Computed values

formula & symmetry & case & functional & result \\
\hline
LaNi2Pb & Pmma & - & PBEsol & volume 19.7 Å³ per atom \\
Ga2AsP & Pmc21 & 1 + 1 superlattice & HSE06 & electron effective mass 0.17 electron masses \\
Zr3Ru2Ir & P4/mmm & - & HSE06 & formation energy -0.90 eV per atom \\
Cs$_{2}$SnGeCl$_{2}$Br$_{4}$ & Cm, #8 & 1/1 SL & TM & electron effective mass 0.16 electron masses \\